W2AgRh (Pmm2) was studied in LDA, where its DOS within ~0.2 eV of EF equals 0.670 states/eV per atom and its average vF equals 4.146 10⁵ m/s.
SrPdSn3 (I4mm) was studied in r2SCAN+rVV10, where its DOS within ~0.2 eV of EF equals 0.313 states/eV per atom.
MoW7 (P4/mmm) was studied in MS2 (remark: doubtful), where its DOS within ~0.2 eV of EF equals 0.506 states/eV per atom.
Within LAK, Ca2FeCo3Si2P2 (C2) ((001)-plane biaxial strain: +1.2%) is found to have a DOS within ~0.2 eV of EF of 0.354 states/eV per atom.
Within PBEsol+SOC, WAl5 (R32) (+1.2% [1-100] uniaxial strain) is found to have a DOS within ~0.2 eV of EF of 0.264 states/eV per atom.
Hf3C2 (P-3m1) was studied in PBEsol, where its DOS within ~0.2 eV of EF equals 0.474 states/eV per atom.
Within PBEsol, WPt3 (P63/mmc) is found to have a DOS within ~0.2 eV of EF of 0.586 states/eV per atom.
Within rMS-RPBEl, TiMo6Ga (Amm2) (remark: doubtful: the average over energy may be far from the value at the Fermi level itself, and can even change the other way) is found to have a DOS within ~0.2 eV of EF of 0.817 states/eV per atom.